{"formula": "monoclinic HfO₂", "sg": "#14", "case": "Nb_Hf–Mg_Hf center, in its lowest form at each charge", "xc": "DD-r²SCAN", "remark": "the supercell may bias an open shell's anisotropy; not checked against measurements", "minimum principal component of the elastic dipole tensor, charge state -2, Fermi level at the valence band maximum (positive for expansion) [eV]": -5.1, "P2 (principal elastic dipole components ordered P1 ≤ P2 ≤ P3, positive = expansive), q = -2, EF = E_VBM [eV]": -0.2, "maximum eigenvalue of the elastic dipole tensor Pij for q = -2 and EF = E_VBM (positive = expansive) [eV]": 6.3}
{"formula": "In-Ga-Zn oxide (amorphous, 5:1:3 metal atomic ratio)", "case": "O atom (bonded to 4 In; 2.78 Å from the defect) (the higher in coupling of 2 such) at an O vacancy (charge 0; the missing O was bonded to 4 In; nearest metals In at 1.8 Å, In at 1.9 Å, In at 1.9 Å, In at 3.6 Å and In at 3.7 Å)", "xc": "HSE06 on r²SCAN geometries", "remark": "such values missed their lab check; a learned potential made the glass", "nuclear quadrupole coupling constant C_Q of ¹⁷O [MHz]": 2.49}
{"formula": "cubic ZrC", "sg": "#225", "case": "Reᵢ center", "xc": "r2SCAN meta-GGA", "Re Bader charge [e]": 0.79, "local magnetic moment on Re [μB]": 0, "V_rel [Å3]": 28.6, "shortest rhenium-carbon distance [Å]": 1.96, "shortest rhenium-zirconium distance [Å]": 2.51}
{"formula": "quartz-type GeO₂", "case": "P_Ge–Hf_Ge center, charge +1, atom: Hf with 4 O at 1.92 to 2.01 Å, part of the defect", "xc": "HSE06 ΔSCF on r²SCAN geometries", "remark": "such values missed their lab check, which had only other elements; the frozen core may make Hf's shifts 10 to 20% too large", "Hf 4f binding energy minus that of hafnium substituting for germanium in charge state 0 [eV]": 1.02}